Calculated properties

PBE run on Sc2InGaO6 (space group P1), P1 order with 50% unlike pairs (remark: doubtful: the cells may differ in a second way, such as a distortion that only some of them made, so their differences needn't come from the stated change) finished: energy relative to the Cm order with 29% unlike pairs = -3.073 meV/atom